r2SCAN+rVV10 run on triclinic C13H15NO4Zn in P-1 finished: Bader partial charge averaged over N sites = -1.36 e, Bader partial charge averaged over H sites = 0.09 e, Bader partial charge averaged over Zn sites = 1.38 e, Bader partial charge averaged over C sites = 0.28 e, Bader partial charge averaged over O sites = -1.25 e
r2SCAN run on Sc2Pd8Au in C2/m finished: Bader partial charge averaged over Sc sites = 1.63 e, Bader partial charge averaged over Pd sites = -0.38 e, Bader partial charge averaged over Au sites = -0.22 e
r2SCAN run on orthorhombic CoSbTe in Pmn21 finished: Bader partial charge averaged over Co sites = -0.05 e, Bader partial charge averaged over Sb sites = 0.24 e, Bader partial charge averaged over Te sites = -0.19 e
r2SCAN run on tetragonal Y2MgRh4Ga3 in P-4m2 finished: Bader partial charge averaged over Y sites = 1.81 e, Bader partial charge averaged over Mg sites = 1.51 e, Bader partial charge averaged over Rh sites = -1.35 e, Bader partial charge averaged over Ga sites = 0.08 e
r2SCAN+rVV10 run on monoclinic NbNi2TeSe2 in P21/m finished: Bader partial charge averaged over Ni sites = 0.05 e, Bader partial charge averaged over Nb sites = 1.40 e, Bader partial charge averaged over Te sites = -0.36 e, Bader partial charge averaged over Se sites = -0.58 e
r2SCAN run on orthorhombic Nb6VW5 in Immm finished: Bader partial charge averaged over Nb sites = 0.60 e, Bader partial charge averaged over V sites = 0.47 e, Bader partial charge averaged over W sites = -0.81 e
r2SCAN+U run on hexagonal Ba3Cr2MoO9 in P63/mmc finished: Bader partial charge averaged over Ba sites = 1.60 e, Bader partial charge averaged over Cr sites = 1.83 e, Bader partial charge averaged over Mo sites = 2.84 e, Bader partial charge averaged over O sites = -1.26 e
r2SCAN+rVV10 run on triclinic C16H12Cl2O2S in P-1 finished: Bader partial charge averaged over C sites = 0.05 e, Bader partial charge averaged over H sites = 0.07 e, Bader partial charge averaged over O sites = -1.24 e, Bader partial charge averaged over S sites = 1.39 e, Bader partial charge averaged over Cl sites = -0.26 e
r2SCAN+U run on monoclinic NaFe(SeO4)2 in C2/m finished: Bader partial charge averaged over Na sites = 0.91 e, Bader partial charge averaged over Fe sites = 2.04 e, Bader partial charge averaged over Se sites = 3.00 e, Bader partial charge averaged over O sites = -1.12 e
r2SCAN run on orthorhombic Ti5Te in Cmmm finished: Bader partial charge averaged over Ti sites = 0.36 e, Bader partial charge averaged over Te sites = -1.61 e
r2SCAN run on CoSF in P2/m finished: Bader partial charge averaged over Co sites = 1.15 e, Bader partial charge averaged over S sites = -0.38 e, Bader partial charge averaged over F sites = -0.77 e
r2SCAN run on rhombohedral Ag3Sc3HfSe8 in R-3m finished: Bader partial charge averaged over Ag sites = 0.47 e, Bader partial charge averaged over Sc sites = 1.80 e, Bader partial charge averaged over Hf sites = 2.14 e, Bader partial charge averaged over Se sites = -1.12 e
r2SCAN run on monoclinic La2AlGe6 in C2/m finished: Bader partial charge averaged over La sites = 1.43 e, Bader partial charge averaged over Al sites = 1.55 e, Bader partial charge averaged over Ge sites = -0.74 e
r2SCAN+U run on CeNp3O8 in Cmmm finished: Bader partial charge averaged over Ce sites = 2.42 e, Bader partial charge averaged over Np sites = 2.57 e, Bader partial charge averaged over O sites = -1.27 e
r2SCAN run on hexagonal Sc6PtSb2 in P-62m finished: Bader partial charge averaged over Sc sites = 1.35 e, Bader partial charge averaged over Pt sites = -3.58 e, Bader partial charge averaged over Sb sites = -2.27 e
r2SCAN run on Mg8NiPt2 in C2/m finished: Bader partial charge averaged over Mg sites = 1.47 e, Bader partial charge averaged over Ni sites = -3.86 e, Bader partial charge averaged over Pt sites = -3.93 e
r2SCAN+rVV10 run on monoclinic Cu2HgI3Br in Cm finished: Bader partial charge averaged over Cu sites = 0.42 e, Bader partial charge averaged over Hg sites = 0.46 e, Bader partial charge averaged over I sites = -0.27 e, Bader partial charge averaged over Br sites = -0.48 e
r2SCAN run on monoclinic YNi11Si in C2/m finished: Bader partial charge averaged over Y sites = 1.76 e, Bader partial charge averaged over Ni sites = -0.19 e, Bader partial charge averaged over Si sites = 0.36 e
r2SCAN run on Cs6PbF8 in R-3 finished: Bader partial charge averaged over Cs sites = 0.89 e, Bader partial charge averaged over Pb sites = 1.54 e, Bader partial charge averaged over F sites = -0.86 e
r2SCAN run on rhombohedral Ca8LaPt6 in R-3 finished: Bader partial charge averaged over Ca sites = 1.32 e, Bader partial charge averaged over La sites = 1.42 e, Bader partial charge averaged over Pt sites = -2.00 e
r2SCAN run on tetragonal Zr4Zn3In in P4/mmm finished: Bader partial charge averaged over Zr sites = 1.03 e, Bader partial charge averaged over Zn sites = -1.07 e, Bader partial charge averaged over In sites = -0.92 e
r2SCAN+U run on tetragonal BiCrSbO6 in P42nm finished: Bader partial charge averaged over Bi sites = 2.28 e, Bader partial charge averaged over Cr sites = 1.95 e, Bader partial charge averaged over Sb sites = 3.05 e, Bader partial charge averaged over O sites = -1.21 e
r2SCAN run on orthorhombic Hf3PdPt2ZnIn2 in Amm2 finished: Bader partial charge averaged over Hf sites = 1.75 e, Bader partial charge averaged over Pd sites = -1.22 e, Bader partial charge averaged over Pt sites = -2.02 e, Bader partial charge averaged over Zn sites = -0.05 e, Bader partial charge averaged over In sites = 0.04 e
r2SCAN+U run on rhombohedral Tl2FeRhO6 in R3 finished: Bader partial charge averaged over Tl sites = 1.56 e, Bader partial charge averaged over Fe sites = 1.93 e, Bader partial charge averaged over Rh sites = 1.45 e, Bader partial charge averaged over O sites = -1.08 e
r2SCAN+rVV10 run on rhombohedral La4PTe3 in R-3m finished: Bader partial charge averaged over La sites = 1.54 e, Bader partial charge averaged over P sites = -1.89 e, Bader partial charge averaged over Te sites = -1.43 e
r2SCAN+rVV10 run on monoclinic Ga3PTe3 in Cm finished: Bader partial charge averaged over Ga sites = 0.74 e, Bader partial charge averaged over P sites = -0.86 e, Bader partial charge averaged over Te sites = -0.46 e
r2SCAN+rVV10 run on tetragonal Ca11Bi10 in I4/mmm finished: Bader partial charge averaged over Ca sites = 1.38 e, Bader partial charge averaged over Bi sites = -1.52 e
r2SCAN run on orthorhombic Sc2Pt3Si5 in Cmc21 finished: Bader partial charge averaged over Sc sites = 1.60 e, Bader partial charge averaged over Pt sites = -2.03 e, Bader partial charge averaged over Si sites = 0.58 e
r2SCAN+rVV10 run on rhombohedral CaZnAsCl in R-3m finished: Bader partial charge averaged over Ca sites = 1.52 e, Bader partial charge averaged over Zn sites = 0.57 e, Bader partial charge averaged over As sites = -1.28 e, Bader partial charge averaged over Cl sites = -0.81 e
r2SCAN+rVV10 run on tetragonal Tl2CuAuCl6 in I4/mmm finished: Bader partial charge averaged over Tl sites = 0.81 e, Bader partial charge averaged over Cu sites = 0.86 e, Bader partial charge averaged over Au sites = 0.75 e, Bader partial charge averaged over Cl sites = -0.54 e
r2SCAN+rVV10 run on orthorhombic HgGeS in Pmmn finished: Bader partial charge averaged over Hg sites = 0.01 e, Bader partial charge averaged over Ge sites = 0.84 e, Bader partial charge averaged over S sites = -0.86 e
r2SCAN run on Ti2Ni2CuAl5 in P4/mbm finished: Bader partial charge averaged over Ti sites = 1.31 e, Bader partial charge averaged over Ni sites = -3.11 e, Bader partial charge averaged over Cu sites = -0.89 e, Bader partial charge averaged over Al sites = 0.90 e